DFT results

rev-vdW-DF2 gives cyclo[CH2CHCHCHCHCHCHCH] adsorbed on Cu(111) a shortest interfacial C–Cu bond, adsorbate C to surface Cu of 2.18 Å and a longest C-C bond length in the adsorbate of 1.51 Å.